An O atom (bonded to 1 Ga and 2 Zn; 2.67 Å from the defect) at an O vacancy holding one H (charge +1; as H on metal; the missing O was bonded to 1 In and 3 Ga; nearest metals Ga at 1.6 Å, Ga at 2.3 Å, In at 2.4 Å, Ga at 2.5 Å and Ga at 3.1 Å) in a-In–Ga–Zn–O with cation ratio In:Ga:Zn = 1:3:2 was studied in r2SCAN (remark: such values missed their lab check; a learned potential made the glass; the sign means little, as η is near 1), where its quadrupole coupling C_Q of ¹⁷O equals -4.17 MHz and its field-gradient asymmetry η equals 0.90.

An O atom (bonded to 3 Ga; 3.28 Å from the defect) at interstitial H (charge -1; as a hydroxyl; nearest metals Ga at 2.6 Å, Ga at 2.6 Å, Ga at 2.7 Å, Ga at 2.8 Å and Ga at 2.8 Å) in a-InGaO (In:Ga = 1:5) was studied in HSE06 on r²SCAN geometries (remark: such values missed their lab check; a learned potential made the glass; metals trap two of the electrons, and in HSE06 such forms are almost never as stable as charge +1; includes a lasting rearrangement of the glass), where its quadrupole coupling C_Q of ¹⁷O equals 4.48 MHz.

An O atom (bonded to 3 In and 1 Zn; 2.81 Å from the defect) at an O vacancy (charge 0; the missing O was bonded to 2 In and 1 Zn; nearest metals Zn at 1.7 Å, In at 1.9 Å, In at 2.1 Å, In at 3.3 Å and Zn at 3.5 Å) in amorphous In-Ga-Zn oxide (In:Ga:Zn = 2:1:3) was studied in LAK on r²SCAN geometries (remark: such values missed their lab check; a learned potential made the glass; it may ionize in a larger cell), where its quadrupole coupling C_Q of ¹⁷O equals -0.91 MHz.

An O atom (bonded to 3 In and 1 Ga at 1.84 to 2.33 Å) in a-In–Ga–Zn–O with cation ratio In:Ga:Zn = 10:1:1 (no defects, quench #1) was studied in r²SCAN with semicore states (remark: such values missed their lab check; a learned potential made the glass), where its quadrupole coupling C_Q of ¹⁷O equals 2.42 MHz.

Within HSE06 on r²SCAN geometries, an O atom (bonded to 3 Ga; 2.66 Å from the defect) at an O vacancy holding two H (charge 0; as two H on metals; the missing O was bonded to 2 Ga and 2 Zn; nearest metals Zn at 1.8 Å, Ga at 2.0 Å, Ga at 2.1 Å, Zn at 2.3 Å and Ga at 3.3 Å) in a-GaZnO (Ga:Zn = 5:1) (remark: such values missed their lab check; a learned potential made the glass) is found to have a quadrupole coupling C_Q of ¹⁷O of 5.62 MHz.

Within r2SCAN, an O atom (bonded to 1 In and 3 Zn; 3.20 Å from the defect) at an O vacancy holding one H (charge -1; as H on metal; the missing O was bonded to 1 In and 2 Zn; nearest metals Zn at 1.8 Å, Zn at 2.0 Å, In at 2.2 Å, In at 3.2 Å and Zn at 3.3 Å) in a-InZnO (In:Zn = 1:2) (remark: such values missed their lab check; a learned potential made the glass; it may ionize in a larger cell; metals trap two of the electrons, and in HSE06 such forms are almost never as stable as charge +1) is found to have a quadrupole coupling C_Q of ¹⁷O of -1.46 MHz and a field-gradient asymmetry η of 0.58.

Within HSE06 on r²SCAN geometries, an O atom (neighbours Zn at 1.87 Å (which has 3 O), Zn at 1.95 Å (4 O), Ga at 2.04 Å (3 O); 2.96 Å from the defect) at an O vacancy (charge 0; the missing O was bonded to 1 In and 2 Ga; nearest metals Ga at 1.5 Å, In at 1.9 Å, Ga at 2.7 Å, Zn at 3.2 Å and Zn at 3.3 Å) in low-density non-crystalline InGaZnO₄ (mass density 4.75 g/cm³) (remark: such values missed their lab check; a learned potential made the glass) is found to have a quadrupole coupling C_Q of ¹⁷O of 3.34 MHz and a field-gradient asymmetry η of 0.61.

An O atom (bonded to 2 In and 2 Zn; 2.87 Å from the defect) at an O vacancy (charge 0; the missing O was bonded to 3 In and 1 Zn; nearest metals Zn at 1.9 Å, In at 2.1 Å, In at 2.2 Å, In at 2.7 Å and Zn at 3.3 Å) in a-InZnO (In:Zn = 1:1) was studied in r2SCAN (remark: such values missed their lab check; a learned potential made the glass; the structure isn't a minimum in HSE06; it may ionize in a larger cell), where its quadrupole coupling C_Q of ¹⁷O equals 0.99 MHz and its field-gradient asymmetry η equals 0.77.